formula; space group; case; theory; remark; result
ZrFeAl5; P4/mmm; -; r2SCAN with spin–orbit coupling; -; "MAE/V -0.20 MJ/m³; magneto-crystalline anisotropy energy E_MCA -0.14 meV per magnetic atom"
orthorhombic ordered Hf0.5Zr0.5Pt; Amm2; -; r²SCAN; -; "electric field gradient V_zz at Hf 1.73 ×10²¹ V/m²; EFG asymmetry (Hf) 0.74; unsigned quadrupole coupling constant (QCC) of Hf 141 MHz; highest nuclear quadrupole resonance frequency of hafnium 28.4 MHz"
orthorhombic Mn2CoSn intermetallic; Imm2; -; r2SCAN with spin–orbit coupling; -; "MAE/V 0.73 MJ/m³; magneto-crystalline anisotropy energy E_MCA 0.092 meV per magnetic atom"
tetragonal tungsten iron boride W2FeB2; P4/mbm; -; r2SCAN with spin–orbit coupling; -; "MAE/V 1.47 MJ/m³; magneto-crystalline anisotropy energy E_MCA 0.48 meV per magnetic atom"
monoclinic cesium osmium oxide Cs5OsO6; C2/m; Mössbauer hyperfine parameters of 189Os; r²SCAN; -; "eQV_zz(Os) 20.91 mm/s; electric field gradient V_zz at Os 29.4 ×10²¹ V/m²; EFG asymmetry (Os) 0.51"
rhombohedral K6OCl3; R-3c; -; r2SCAN+rVV10; -; E_form -1.71 eV per atom
tetragonal chromium nickel germanide CrNi14Ge; P4/mmm; -; r2SCAN with spin–orbit coupling; -; "orbital magnetic moment of chromium with spins along c 0.003 μ_B; local orbital moment on Cr for spin quantisation along the a axis 0.007 μ_B"
cubic barium lanthanum oxide BaLa2O4; Fd-3m; La_Ba, in the growth environment that most promotes this defect; r2SCAN with HSE06 band edges; further charges may be stable; defect formation energy with E_F halfway between the VBM and CBM -0.89 eV
C30H32N6NiO4P2S4; P-1; -; r2SCAN+rVV10 shifted to the HSE06 gap; -; direct optical absorption onset E_onset at 10 μm⁻¹ 4.27 eV
NbCo; Cmcm; -; r2SCAN with spin–orbit coupling; -; "MAE/V 0.062 MJ/m³; magneto-crystalline anisotropy energy E_MCA 0.011 meV per magnetic atom"
monoclinic KBaYSi2O7; P2_1/c; Na_Ba, in the growth environment that most promotes this defect; r2SCAN with HSE06 band edges; further charges may be stable; defect formation energy with E_F halfway between the VBM and CBM -0.25 eV
monoclinic Ba6TeSe3S2; C2/m; -; r2SCAN with spin–orbit coupling; -; Seebeck coefficient S of the undoped material in its most conductive direction at 900 K -260 μV/K
hexagonal W3Te2Se4; P-6m2; holes; HSE06 with spin–orbit coupling; -; Seebeck coefficient S at T = 900 K and doping concentration 1e+18 cm⁻³ 3 μV/K
tetragonal Fe2Pd9Ag intermetallic; P4/mmm; -; r2SCAN with spin–orbit coupling; -; "MAE/V -0.43 MJ/m³; magneto-crystalline anisotropy energy E_MCA -0.24 meV per magnetic atom"
BaPd(SeO3)2; C2/c; -; r²SCAN; -; "Ba RMS displacement per axis at 298 K 0.116 Å; Pd RMS displacement per axis at 298 K 0.108 Å; Se RMS displacement per axis at 298 K 0.115 Å; O RMS displacement per axis at 298 K 0.143 Å"
triclinic potassium tin vanadium fluoride KSn2VF8; P-1; -; r2SCAN with spin–orbit coupling; -; "m_orb(V) for M ∥ [0.15 1 −0.56] -0.044 μ_B; m_orb(V) for M ∥ [1 −0.75 −0.44] -0.038 μ_B"